DFT results

Pb2FeBiO6 (lead iron bismuth oxide) (#225), under 7.5 GPa; PBEsol (remark: not the ground state; doubtful: the k-mesh, or the interpolation on it, may be too coarse); net magnetization: 0.29 μB/atom
TlTaO4 (thallium tantalum oxide) (#36); MACE-MPA-0 (machine-learned potential) (remark: without LO-TO splitting); ω_max(Γ): 865 cm-1
TiO2 (titanium(IV) oxide) (#205), constrained to the SnO2 lattice; HSE06; computed minimum direct band gap: 2.680 eV; vs experiment: unstrained TiO2 (anatase, I41/amd): smallest direct gap 3.5 eV
Sr2ZrSnO6 (strontium zirconium tin oxide) (#123); AM05; atomic volume: 13.9 Å³/atom
TiPt2Se4Te2 (#12); PET-OMat-S (machine-learned potential) (remark: doubtful: it relaxed to a cell whose proportions differ from the given one's by over 8%); atomic volume: 28.8 Å³/atom
Fe2Co3Pt3 intermetallic (#115), uniaxial strain ∥ [001]: -1.2%; EAM (force field); energy relative to the unstrained structure: 0.364 meV per atom; uniaxial stress (tension positive): -0.754 GPa
MgSn2O5 (magnesium tin oxide) (#63), uniaxial strain ∥ [010]: +2%; PBEsol; atomic volume: 13.2 Å³/atom
W4SeS7 (#8), (100) in-plane biaxial strain of -0.8%; PBE+D3(BJ); atomic volume: 17.5 Å³/atom
SnGeSi2O8 (#44), ε_biax = +2% in the (010) plane, all other strains zero; r²SCAN; me*: 0.30 m₀
NaCl-type scandium monoantimonide, uniaxial strain ∥ [001]: -2%; SevenNet-0 (machine-learned potential); energy relative to the unstrained structure: 2.964 meV per atom; uniaxial stress (tension positive): -1.917 GPa
ZrMo5N6 (zirconium molybdenum nitride) (#12), (010) in-plane biaxial strain of +3%; SCAN; density of states within about 0.4 eV of the Fermi energy: 0.414 states/eV per atom
Bi2Sb2Te3Se3, 2D form, -0.8% equibiaxial in-plane strain; r2SCAN+D3(BJ); ionization energy: 5.43 eV